DFT results

At the GGA-PBE level, CoNiGeSi (Pmm2) (+1.6% strain applied along the [001] axis) (remark: doubtful: it relaxed to a cell whose proportions differ from the given one's by over 8%) shows a mean density of states in a window of roughly ±0.2 eV centred on E_F of 0.574 states/eV per atom, a Fermi velocity averaged over the Fermi surface of 2.926 10⁵ m/s, an energy difference ΔE with respect to the unstrained lattice of 2.547 meV/atom and an applied uniaxial stress (σ > 0 for tension) of 4.059 GPa.